Computed values

Q: What does PBE give for FeB-type TiSi (+3% strain along the [001] axis, no transverse cell relaxation) (remark: without LO-TO splitting)?
A: The highest zone-center phonon frequency is 432 cm⁻¹.

Task: estimate the PBEsol result for TaZrN2 in P-6m2 (on the lattice of HfZrN2).
Answer: resistivity times mean free path, ρλ (along c) 5.286 10⁻¹⁶ Ω m²